Calculated properties

SeTeZr (P-3m1, #164); vdW-DF-cx; theoretical band gap 0.00 eV
Hf2VIn (P4/mmm), +1% biaxial strain in the (001) plane; DFT-HSE06; theoretical band gap 0.00 eV
RhSn2 (Cmce), +2% uniaxial strain along [100], other dimensions held; HSE12; theoretical band gap 0.00 eV [lab value: unstrained RhSn2 (C16, I4/mcm): band gap = 0 eV (a metal, no gap)]
AsBa2BiCu2 (Pmmn, #59); DFT-r2SCAN; theoretical band gap 0.00 eV
ordered Y2Hf0.5Zr1.5O7 (R-3m, #166), -3% (0001) biaxial strain; DFT-PBEsol; theoretical band gap 2.61 eV
ordered Y2S0.5Te2.5 (C2/m, #12); DFT-HSE06 (remark: doubtful); theoretical band gap 0.27 eV
Ta2GaC MAX phase (P63/mmc); GAM; theoretical band gap 0.00 eV
MoRhTi2 (Fm-3m, #225), constrained to the Ti2MoCo lattice; DFT-r2SCAN; theoretical band gap 0.00 eV